PBEsol predicts that SrPdP in P6_3/mmc has a bulk modulus of 83 GPa. PBEsol gives the Nb2WTiO8 (010) surface in Cmmm (10.3-Å-thick slab) a density of states within about 0.2 eV of the Fermi level of 0.522 states/eV per atom. PBEsol predicts that Sr(Ca) in CaCu3S3 in R-3 (substitution level 1/8) has a density of states within about 0.4 eV of the Fermi level of 0.627 states/eV per atom. PBEsol predicts that a neutral La vacancy (site 1 of 2) in La3Pt2Si4 in C2/m (27-atom cell, from the pure elements) has a formation energy of 4.63 eV. BLYP predicts that La5TlSeS3 in Cm has a density of states within about 0.4 eV of the Fermi level of 0.545 states/eV per atom. rVV10 predicts that platinum ditelluride (PtTe2) in P6_3mc has a density of states within about 0.2 eV of the Fermi level of 0.374 states/eV per atom. HISS+SOC predicts that the (10-11) surface of SrOs2O6 in P-31m (10.2 Å film) has a calculated smallest direct gap of 0.323 eV. r2SCAN+rVV10 gives Mn16SiGe in C2/m a density of states within about 0.4 eV of the Fermi level of 1.116 states/eV per atom and an energy of mixing from Mn8Si and Mn8Ge in the I4/mmm structure of 1.166 meV/atom. r2SCAN+SOC gives the D019 La3Al (0001) surface (5.4-Å-thick slab) a work function of 3.09 eV. PBEsol predicts that Y3BiTe2 in C2/m has an elastic Debye temperature of 225.4 K. rVV10 gives Au(Mg) (site 2 of 2) in Mg3Zn5O8 in Fmm2 (substitution level 1/6) a net spin moment of the cell of 0.926 μB and a largest spin moment on one atom of 0.408 μB. PBEsol predicts that the Sc2NbSi2 (100) surface in P4/mbm (13.7-Å-thick slab) has a density of states within about 0.2 eV of the Fermi level of 1.011 states/eV per atom. r2SCAN gives the LaRuSn (001) surface in C2/m (5.0-Å-thick slab) a work function of 2.67 eV. N12 gives Ca3AuSn3Ge2 in P31m a density of states within about 0.4 eV of the Fermi level of 0.415 states/eV per atom. When undoped Se (gray, helical chains, P3121) is measured, the band gap is 1.84 eV. r2SCAN+rVV10 predicts that Ge(Se) in t-selenium (3.7% Ge-doped) has a calculated widest gap near the Fermi level of 0.360 eV and a calculated gap between filled and empty levels of 0.000 eV. r2SCAN predicts that Ta(U) in cesium hexabromouranate(IV) (Cs2UBr6) in Fm-3m (substitution level 1/4) (remark: doubtful: it includes the strain energy of another functional's geometry) has a substitution energy of 2.99 eV. PBEsol predicts that the W3MoCr2 (101) surface in P4/mmm (5.8-Å-thick slab) has a net magnetic moment of 0.32 μB per atom. r2SCAN+rVV10 predicts that Sn(Sc) in 3R-ScCuO2 (substitution level 1/13) has a net spin moment of the cell of 1 μB and a largest spin moment on one atom of 0.208 μB. HSE06 predicts that In(Ga) (site 2 of 3) in Ca2Zn3Ga4Si in C222 (substitution level 1/12) has a density of states within about 0.4 eV of the Fermi level of 0.204 states/eV per atom. LDA predicts that a neutral K vacancy in K2CdN12 in C2/m (45-atom cell, from the pure elements) (remark: doubtful: it includes the strain energy of another functional's geometry) has a formation energy of 4.80 eV. r2SCAN predicts that Fe7Ni2 in P-3m1 has a volume of 11.6 Å³ per atom. MACE-MPA-0 (machine-learned potential) predicts that neutral V(O) (next to 1 Cu and 1 Ru) in Ba3RuCu2O9 in P-3m1 (30-atom cell, chemical potentials of the pure elements) has a formation energy of 0.88 eV. SevenNet-l3i5 (machine-learned potential) gives RhPd5 in P4/mmm a formation energy of 0.02 eV per atom. r2SCAN predicts that Sb substituting for Y in YSi2 in P6/mmm (1 in 8) has a density of states within about 0.4 eV of the Fermi level of 0.506 states/eV per atom.